Within r²SCAN ΔSCF on r²SCAN+rVV10 geometries, a Ru atom (in O3Ru; bonded to 3 O, and to Ge of the surface) of reacted RuO4 (split into O2Ru (on Ge and Si), O (on Ge and Si) and O (on Si)) on Si0.5Ge0.5(100)(2×1) surface with one chlorine atom bonded to each end of every dimer (coverage = 0.82/nm2) (remark: not checked against measurements; one random arrangement of the alloy; other products may be lower; less sure for a transition metal in a compound) is found to have an initial-state part of the Ru 3d5/2 shift (relative to Ru bonded to 4 O in gaseous RuO4) of -5.25 eV.